Computed values

Q: What does r²SCAN+rVV10 give for C14H12MnNO3 [P-1]?
A: The effective mass of holes in a direction inclined at 4° to [10−1] is 5.9 m_e and the hole eff. mass (24° from a) is 8.6 m_e.

Task: estimate the r²SCAN result for InZn11Au [C2/m].
Answer: Au 5d PDOS per atom integrated over occupied states 9.7, centre of gravity of the occupied Au 5d states with respect to the Fermi energy -5.61 eV, Zn 3d PDOS per atom integrated over occupied states 10, centre of gravity of the occupied Zn 3d states with respect to the Fermi energy -7.91 eV, In 5s PDOS per atom integrated over occupied states 1.8 and centre of gravity of the occupied In 5s states with respect to the Fermi energy -4.89 eV

Q: What does r²SCAN give for Pt4Rh4V [I4/mmm]?
A: The enthalpy of formation is -0.31 eV atom⁻¹.

Q: What does HSE06 give for WMo3Se2S6 [P-6m2]?
A: The computed energy gap is 1.06 eV.

Q: What does r²SCAN+U shifted to the HSE06 gap give for CrIn3Li3Cl8 [C2/m]?
A: The computed optical absorption onset relative to E_g is 0.73 eV, the direct absorption edge (α = 10 μm⁻¹) is 3.46 eV, the 589 nm absorption coefficient due to k-conserving transitions is 0.029 per μm and the ideal PCE at 0.5 μm absorber thickness (direct transitions only) is 7.2 %.

Q: What does r²SCAN give for Sn3Pt4MnSr2 [P-4m2]?
A: The log-log slope of magnetic moment versus volume is 0.31 and the bulk modulus is 94.6 GPa.

Q: What does r²SCAN give for MnMg2Lu3S8 [R-3m]?
A: The Fermi-level DOS projected onto Lu 5d orbitals (per eV per Lu atom) is 0.033, the Fermi-level DOS projected onto Lu 4f orbitals (per eV per Lu atom) is 0.002, the Fermi-level DOS projected onto Mn 3d orbitals (per eV per Mn atom) is 0.78 and the Fermi-level DOS projected onto S 3p orbitals (per eV per S atom) is 0.22.

Task: estimate the r²SCAN result for ScMgAgSn [Pmmm].
Answer: Sc 3d PDOS per atom integrated over occupied states 2.0, centre of gravity of the occupied Sc 3d states with respect to the Fermi energy -1.59 eV, Ag 4d PDOS per atom integrated over occupied states 9.8, centre of gravity of the occupied Ag 4d states with respect to the Fermi energy -5.07 eV, Sn 5s PDOS per atom integrated over occupied states 1.6 and centre of gravity of the occupied Sn 5s states with respect to the Fermi energy -7.56 eV

Q: What does r²SCAN+rVV10 shifted to the HSE06 gap give for Cs2H2Cl3F [Fmm2]?
A: The n_∞ is 1.58, the electronic dielectric constant is 2.49, the RI at 589 nm is 1.59, the optical anisotropy Δn in the long-wavelength limit is 0.083, the refractive-index anisotropy at 589 nm is 0.088 and the Abbe number is 52.

Q: What does r²SCAN give for Mo2LaLiO8 [I-4]?
A: The convex hull distance ΔE_hull is 14 meV/atom, the cohesion energy is 5.89 eV atom⁻¹ and the mass per unit volume is 4.81 g/cc.

Q: What does r²SCAN+U+rVV10 give for Na2Mn2(C2O4)(SO3)2·2H2O [C2/c]?
A: The convex hull distance ΔE_hull is 94 meV/atom and the mass per unit volume is 2.65 g/cc.

Task: estimate the r²SCAN+rVV10 result for C4H4BrKN2O3 [P21/c].
Answer: electron density-of-states effective mass 6.4 m_e, effective density of states in the conduction band at 300 K 4.1e+20 cm⁻³, energy of the next conduction band above the lowest one 0.00 eV, effective mass (holes) 28 m_e, density of states effective mass of holes 18 m_e and N_v at 300 K 1.9e+21 cm⁻³

Q: What does r²SCAN give for RhMg3Sc4 [P4/mmm]?
A: The ⟨V_Bader⟩(Sc) is 16.1 Å^3, the ⟨V_Bader⟩(Mg) is 25.3 Å^3 and the ⟨V_Bader⟩(Rh) is 32.1 Å^3.

Q: What does r²SCAN give for GdYCu2O4 [P-3m1]?
A: The m_e* is 0.96 m_e.

Q: What does r²SCAN give for CuPtNi [P4/nmm]?
A: The small-sphere absorption in water over the 400–700 nm range is 17 μm²/μm³ and the small-sphere absorption in water over the 700–1350 nm range is 3.2 μm²/μm³.

Task: estimate the r²SCAN result for disodium triselenide [Pnma].
Answer: valence-band separation E_v1 − E_v2 0.00 eV